First-principles data

At the DFT-r2SCAN level, Al diffusion within the Σ5 symmetric tilt grain boundary with (310) boundary plane and [001] tilt axis in fcc Ir (remark: this method missed its lab check) shows a diffusion barrier of the Al_IrV_Ir pair along [001] of 1.51 eV, a diffusion barrier of the Al_IrV_Ir pair along [1-30] of 1.75 eV, an activation energy for migration of the Al interstitial or interstitialcy along [001] of 1.94 eV and an activation energy for migration of the Al interstitial or interstitialcy along [1-30] of 1.63 eV.